K3Li4Ba4Zn4InF24 in P-43m / r²SCAN / formation energy from the elements: -3.24 eV atom⁻¹
Ti2InO in C2/m, no spin / r²SCAN / formation energy from the elements: -1.40 eV atom⁻¹
Hf₁₂TlInGe₄C₆ in P6̄ / r²SCAN / formation energy from the elements: -0.83 eV atom⁻¹
CaNi₄Zn₉ in I4/mcm / r²SCAN / formation energy from the elements: -0.22 eV atom⁻¹
SrV₄O₉ in P4/n / r²SCAN+U / formation energy from the elements: -2.65 eV atom⁻¹
Ra₉Pd₆O₂ in R3̄ / r²SCAN / formation energy from the elements: -0.90 eV atom⁻¹
K2Hf2Se5 in Cmc21 / r²SCAN / formation energy from the elements: -1.49 eV atom⁻¹
Li₂Rh₂ZnAl₂Si in P4̄m2 / r²SCAN / formation energy from the elements: -0.62 eV atom⁻¹